1. tetragonal LaBiFe₂O₆ in P4/mmm: MACE-MPA-0 (machine-learned potential) lowest optical phonon frequency at Γ (imaginary shown as negative) -173.8 cm⁻¹
2. hexagonal Al₂SeS in P-6m2, at the lattice parameters of Ga₂SeS: PBE+D3(BJ) nearest-neighbor distance averaged over all atoms 2.399 Å, Al-site bond length averaged over the 4 nearest neighbours 2.439 Å